Calculations on rhombohedral YLa2Ca [R-3m] with r2SCAN meta-GGA yield a principal EFG component V_zz at the Ca site of -0.92 ×10²¹ V/m², an asymmetry parameter of the electric field gradient at Ca of 0.38, an unsigned quadrupole coupling constant (QCC) of Ca of 0.906 MHz, a highest Ca NQR frequency of 0.191 MHz, a principal EFG component V_zz at the La site of -2.20 ×10²¹ V/m² and an asymmetry parameter of the electric field gradient at La of 0.01. Calculations on tetragonal GaAuCu2Se4 [I-42m] with r2SCAN meta-GGA yield a principal EFG component V_zz at the Au site of 4.07 ×10²¹ V/m² and an asymmetry parameter of the electric field gradient at Au of 0.00.